compound	symmetry	theory	remark	magnetization M [μB per atom]	observed
cubic KTl2CrF6	Fm-3m	r2SCAN+U	-	0.30	-
monoclinic TlCo2SbO6	C2/m	r2SCAN+rVV10	-	0.00	-
HgAu2SeS	P31	r2SCAN+rVV10	-	0.00	-
orthorhombic FeV3O9	Pnma	r2SCAN+U	-	0.00	-
half-Heusler HfIrSb	-	DFT (r2SCAN)	-	0.00	-
trigonal La2GdNi6	P-3m1	DFT (r2SCAN)	-	0.79	-
monoclinic PbSbO2I	C2/m	vdW-DF-cx	-	0.00	-
glaserite-type K3ErV2O8	P-3m1	r2SCAN+rVV10	4f moments left out	0.00	-
orthorhombic V2H	C222	DFT (r2SCAN)	-	0.00	-
trigonal Ac7CoN2	P-3m1	DFT (r2SCAN)	-	0.10	-
monoclinic RbScSnO4	Pm	hybrid DFT (HSE06)	-	0.00	-
RbPF6	Cmc21	DFT (r2SCAN)	-	0.00	-
hexagonal Lu6MnSb2	P-62m	DFT (r2SCAN)	-	0.07	-
rhombohedral NaTaO3	R3c	DFT (r2SCAN)	-	0.00	-
Sr2MnReO6	I4/mmm	DFT (PBE)	-	0.23	Sr2MnReO6 (double perovskite, P21/c): saturation moment per atom = 0.28 μB (4.2 K, at 5 T)
monoclinic Mn2TiO4(OH)2	C2/m	r2SCAN+U	-	0.00	-
orthorhombic BaSbAs	Cmmm	r2SCAN+rVV10	-	0.00	-
monoclinic ThV2O6	C2/m	DFT (r2SCAN)	-	0.00	-
tetragonal KBa2InO4	I-42m	r2SCANh	-	0.00	-
triclinic Rb6V11O28	P1	r2SCAN+U	the magnetic order is undecided	0.11	-
PbSiO3	R-3	DFT (r2SCAN)	-	0.00	-
orthorhombic CoTe2	Pnnm	DFT (PBE)	-	0.13	-
triclinic AgCuBr4	P-1	r2SCAN+rVV10	the magnetic order is undecided	0.04	-
triclinic PdS2Cl6	P-1	r2SCAN+rVV10	-	0.00	-
monoclinic K2AgCoF6	P21/c	r2SCAN+rVV10	-	0.00	-
monoclinic NaNiTiO4	P21/m	DFT (r2SCAN)	-	0.14	-
Mn3O7	P-1	r2SCAN+U	the magnetic order is undecided	0.10	-
Li2Mg4Ni9P3	R-3m	DFT (r2SCAN)	-	0.00	-
hexagonal CeNi2Al3	P6/mmm	DFT (r2SCAN)	-	0.00	-
orthorhombic Li2B4O7	Imm2	DFT (r2SCAN)	-	0.00	-
tetragonal CdB2O4	I-4	DFT (r2SCAN)	-	0.00	-
tetragonal Nd2ReO5	I4/m	DFT (r2SCAN)	4f moments left out	0.00	-